Calculated properties

Q: What does HSE06 give for C on Si's site next to interstitial Co in diamond cubic Si (space group Fd-3m) (charge 0, spin 1/2, about C2v symmetry, nucleus: Si with 4 Si at 2.35 to 2.46 Å and 1 Co at 2.66 Å, 2.66 Å from the atom with the most spin, mean of 4 alike)?
A: The net spin on the atom (in its Voronoi cell) is -0.023 electrons, the net p spin on the atom (in its PAW sphere) is -0.010 electrons and the net d spin on the atom (in its PAW sphere) is 0.001 electrons.

Q: What does DD-PBE0 on HSE06 geometries give for the (F_i + Al_Si) complex in low quartz (SiO2) (charge +1, spin 1/2, about C1 symmetry, nucleus: Si with 4 O at 1.59 to 1.66 Å, 1.66 Å from the atom with the most spin) (remark: a lower, rearranged state exists; HSE06, which gave the structure, may spread the hole too far)?
A: The net spin on the atom (in its Voronoi cell) is -0.013 electrons.

Q: What does DD-PBE0 on HSE06 geometries give for Ti on Hf's site in monoclinic HfO2 (space group P21/c) (charge -1, spin 1/2, about C1 symmetry, nucleus: Hf with 7 O at 2.05 to 2.26 Å, 3.4 Å from the atom with the most spin)?
A: The net spin on the atom (in its Voronoi cell) is 0.003 electrons.

Q: What does PBEsol on HSE06 geometries give for the (H_i + P_Si) complex in β-Si3N4 (charge -1, spin 1/2, about C1 symmetry, nucleus: Si with 4 N at 1.72 to 1.74 Å, 2.59 Å from the atom with the most spin) (remark: this charge is never the stable one)?
A: The net spin on the atom (in its Voronoi cell) is 0.040 electrons.

Task: estimate the r2SCAN on HSE06 geometries result for the (Vac_C + Mg_Si) complex in 4H-SiC (4H polytype, charge +1, spin 1/2, on the hexagonal site of Si and the quasi-cubic site of C, about C1 symmetry, nucleus: Si with 4 C at 1.85 to 1.89 Å, 1.85 Å from the atom with the most spin, mean of 2 alike).
Answer: net spin on the atom (in its Voronoi cell) 0.004 electrons

Task: estimate the PBEsol on HSE06 geometries result for the Cu_Hf defect in ordered Hf0.5Zr0.5O2 (space group Pc) (polar orthorhombic phase, Hf and Zr in alternate (001) planes, charge +1, spin 2, about C1 symmetry, nucleus: Zr with 7 O at 2.04 to 2.30 Å, 3.62 Å from the atom with the most spin) (remark: this charge is never the stable one; a lower, rearranged state exists; not a gapped ground state in this method).
Answer: net spin on the atom (in its Voronoi cell) 0.005 electrons